According to ωB97X-D3(BJ), gaseous Cr(C2H4)(CO)5⁻ (doublet, in loosely held pieces, anion of: pentacarbonyl(ethylene)chromium) has a distance between the closest pair of chromium and carbon atoms of 1.815 Å.
According to ωB97X-D3(BJ), gaseous Cr(CO)4(NCMe) (name: (acetonitrile)tetracarbonylchromium) has a shortest center-to-ligand Cr-C distance of 1.831 Å, a maximum Cr–C distance (central atom to ligand) of 1.906 Å, a Cr-N internuclear distance of 2.049 Å, a smallest carbon–chromium–carbon angle of 88 °, a maximum bond angle θ(C-Cr-C) of 175 ° and a minimum bond angle θ(C–Cr–N) of 92 °.